NaOCN (R3m)
functional: GLLB-SC
calculated minimum direct gap minus fundamental gap from GLLB-SC: 0.14 eV

orthorhombic CaSO4(100)/tetragonal CuGaS2(101) stack
functional: r2SCAN+rVV10
work of interfacial separation: 0.316 J m⁻²
shortest distance across the interface: 2.05 Å
dipole potential step across the interface: -1.01 eV

ferroelectric orthorhombic HfO2(100)/orthorhombic MgTi2O5(110) stack
functional: r2SCAN+rVV10
work of interfacial separation: 1.58 J m⁻²
shortest distance across the interface: 1.88 Å
dipole potential step across the interface: 1.13 eV

tetragonal Y2Ge2O7
functional: r²SCAN
formation energy per atom: -2.85 eV atom⁻¹